[HSE06] VP4 [C2/c]: computed band gap = 1.03 eV